First-principles data

We ran LC-ωPBE-D3(BJ)/SMD//B3LYP-D4 with no outer waters on the aqueous conversion of [Ni(H2P2O7)(H2O)5] (octahedral, triplet, ligand bound by 1 phosphoryl O, protonated at phosphoryl O ×2) to [Ni(H2P2O7)(H2O)4] (octahedral, triplet, ligand bound by 2 phosphoryl O, protonated at phosphoryl O ×2) (balanced by liquid water; ligand, in any protonation state: pyrophosphate) (remark: not checked against measurements) and found that its standard Gibbs energy change at 25 °C is -10.6 kJ/mol.

We ran r²SCAN on an In atom (bonded to 5 O and 1 H; to 5 O without the defect; 1.92 Å from the defect) at interstitial H (charge -1; as H on metal; nearest metals In at 1.9 Å, In at 1.9 Å, In at 2.1 Å, In at 3.0 Å and In at 3.2 Å) in In-Zn-O in the amorphous phase (In:Zn at. ratio 5:1) (remark: such values missed their lab check, which had only other elements; a learned potential made the glass; usually not the lowest form at this charge) and found that its quadrupole coupling C_Q of ¹¹⁵In is -105 MHz and its field-gradient asymmetry η is 0.47.

We ran r²SCAN on SiGe (F-43m) at 6.25% Bi occupancy of the Si site (1.5×10²¹ Bi atoms per cm³) (neutral dopants arranged periodically in an ordered alloy, fixed undoped r2SCAN cell, without spin-orbit interaction) (remark: not checked against measurements) and found that its Fermi level above the conduction band edge (undoped host with as many electrons in rigid bands) is 0.359 eV and its density of states at the Fermi level (undoped host with as many electrons in rigid bands) is 6.9e+21 per eV per cm³.

When the reaction N-H* + Ru(cymene)(chd) → N-Ru(cymene)(chd·H)* (Ru(cymene)(chd) = (1,3-cyclohexadiene)(p-cymene)ruthenium) at a full inhibitor layer of acetic acid (bound by AcOH + NH2* → C2H3O2* + NH3; 4.3 per nm²) on amorphous Si3N4 with 4.3 NH2 and 4.3 NH per nm² (1.16 nm² cell) is calculated with optB88-vdW//r2SCAN+rVV10 (remark: not checked against measurements; a spectator ligand has slipped on or left its metal; its edge-sharing tetrahedra may be unusually reactive; one patch of a glass that a learned potential made; the slab has a lower form), the transition-state energy (relative to the separated reactants) is 1.67 eV, the activation barrier (from the adsorbed state) is 2.90 eV, the shift of the transition-state energy by the inhibitor (inhibited less uninhibited surface, each at its best site) is 1.38 eV and the reaction energy (from the separated reactants to the adsorbed products) is 0.72 eV.

We ran ωB97M-V//ωB97X-D3(BJ) on the gas-phase dissociation C2HF⁺ → CF + CH⁺ (parent molecule: fluoroacetylene) (remark: not checked against measurements) and found that its dissociation energy at 0 K is 7.14 eV.

When an O atom (bonded to 1 In and 2 Ga; 2.46 Å from the defect) at an O vacancy holding one H (charge -1; as H on metal; the missing O was bonded to 2 In and 1 Ga; nearest metals Zn at 1.5 Å, In at 1.9 Å, Zn at 2.1 Å, Zn at 2.6 Å and Ga at 3.0 Å) in amorphous InGaZnO4 (cooled at 270 K/ps) is calculated with r²SCAN (remark: such values missed their lab check; a learned potential made the glass; metals trap two of the electrons, and in HSE06 such forms are almost never as stable as charge +1; includes a lasting rearrangement of the glass), the quadrupole coupling C_Q of ¹⁷O is 4.63 MHz and the field-gradient asymmetry η is 0.65.

We ran r2SCAN on HSE06 geometries on the aluminum-vacancy pair (Al_Si–V_N) in sinoite (disilicon dinitride oxide) (charge -1, spin 1/2, about C1 symmetry, nucleus: N with 3 Si at 1.70 to 1.74 Å, 1.74 Å from the atom with the most spin) (remark: in a test radical the isotropic part was over 25% off the all-electron value) and found that its isotropic ¹⁴N hyperfine coupling a is 28.5 MHz and its axial ¹⁴N hyperfine coupling b (A∥ = a + 2b) is 2.27 MHz.

We ran r2SCAN+rVV10 on a Cl atom (in Cl5W; bonded to W) of reacted WCl6 (split into Cl5W (on Rh) and Cl (on Rh)) on pristine Rh(111) (θ = 1.01 nm⁻²) (remark: other products may be lower) and found that its bond length Cl-W is 2.34 Å and its height above the adsorbate-free surface's top heavy atom is 4.4 Å.